DFT results

Compound; Space group; System; Method; Result
GaB2NSb2; #156; -; SevenNet-0 (machine-learned potential); ΔEf 0.13 eV per atom
C6H11NO5; P1; +1.5% uniaxial strain along [010], other dimensions held; r2SCAN+D3(BJ); "mean nearest-neighbour distance 1.078 Å; minimum first-shell distance around N 1.035 Å; longest N bond length in the first coordination shell 1.052 Å"